Calculated properties

Task: estimate the transition-state theory on rev-vdW-DF2//r²SCAN+rVV10 result for the reaction C5H14NSi* + H2 → SiMe3(NMe2) + H* at a full inhibitor layer of (dimethylamino)trimethylsilane (bound by SiMe3(NMe2) → SiC5H14N* + ½ H2; 1.9 per nm²) on Ru(0001) (clean surface) (1.57 nm² supercell, gas pressure 10 Pa) (remark: r2SCAN+rVV10 missed its lab check on layers' densities and losses; a barrierless path may exist; includes a rearrangement of the surface; the adsorbed molecule has a nearly broken bond; the loss may only thin the layer).
Answer: log10 of net reaction events per site per second at 150 °C, disregarding competing reactions 1.6, log10 of net reaction events per site per second at 250 °C, disregarding competing reactions 2.9, log10 of net reaction events per site per second at 350 °C, disregarding competing reactions 2.9 and log10 of net reaction events per site per second at 450 °C, disregarding competing reactions 3.0

Task: estimate the transition-state theory on r²SCAN+rVV10 result for the reaction N-H* + HfCp(NMe2)3 → N-Hf(C5H5)(NMe2)2* + HNMe2 (HfCp(NMe2)3 = (cyclopentadienyl)tris(dimethylamido)hafnium) at a full inhibitor layer of pivalic acid (bound by tBuCOOH + NH2* → C5H9O2* + NH3; 3.4 per nm²), less one molecule per cell, on amorphous Si3N4 film surface with NH2 and NH site densities of 4.3 and 4.3 nm⁻², respectively (1.16 nm² supercell, gas pressure 10 Pa) (remark: not checked against measurements; from a constrained structure, not a true saddle; its edge-sharing tetrahedra may be unusually reactive; one patch of a glass that a learned potential made; the final products' energy is unknown; the slab has a lower form; with estimated vibrations).
Answer: log10 of net reaction events per site per second at 150 °C, disregarding competing reactions -40.5, log10 of net reaction events per site per second at 250 °C, disregarding competing reactions -33.6 and log10 of net reaction events per site per second at 350 °C, disregarding competing reactions -28.9

Task: estimate the transition-state theory on optB88-vdW//r²SCAN+rVV10 result for the reaction O-[C5H13O2Si]* + HfCl4 → O-HfCl3* + [C5H13O2Si]Cl at a full inhibitor layer of trimethoxy(propyl)silane (bound by Si(nPr)(OMe)3 + H* → SiC5H13O2* + CH4O; 2.8 per nm²) on a-SiO2 with an OH site density of 4.1 sites/nm² (1.45 nm² supercell, gas pressure 10 Pa) (remark: not checked against measurements; one patch of a glass that a learned potential made; the slab has a lower form; with estimated vibrations).
Answer: log10 of net reaction events per site per second at 150 °C, disregarding competing reactions -23.0, log10 of net reaction events per site per second at 250 °C, disregarding competing reactions -19.0 and log10 of net reaction events per site per second at 350 °C, disregarding competing reactions -16.2

Task: estimate the transition-state theory on r²SCAN+rVV10 result for the reaction O-H* + Mo(NtBu)2(NMe2)2 → O-Mo(NtBu)2(NMe2)* + HNMe2 (Mo(NtBu)2(NMe2)2 = bis(tert-butylimido)bis(dimethylamido)molybdenum) on amorphous Al2O3 with 7.2 OH per nm² (2.22 nm² cell, gas at 10 Pa) (remark: this method missed its lab check on sticking probabilities; includes a surface proton's move; no saddle was found; one patch of a glass that a learned potential made; the path is probably at a poor site; the slab has a lower form).
Answer: log10 of net reaction events per site per second at 150 °C, disregarding competing reactions 1.6, log10 of net reaction events per site per second at 250 °C, disregarding competing reactions 1.5, log10 of net reaction events per site per second at 350 °C, disregarding competing reactions 1.2 and log10 of net reaction events per site per second at 450 °C, disregarding competing reactions 1.0